Formula & Case & Method & Remark & Dopant or impurity segregation energy, bulk Si substitutional site as zero (negative if trapped) [eV] \\
\hline
As substituting for Si at the Σ19 (331)[1-10] symmetric tilt grain boundary in diamond-cubic Si & substituting on the most compressed Si site, charge +1, one solute atom per 0.97 nm² & r²SCAN & not checked against measurements; no finite-size charge correction & -0.15 \\